formula  symmetry  method  energy of formation [eV/atom]
Pt7Cu2  P-31m, no. 162  PET-OMAD-S (machine-learned potential)  -0.09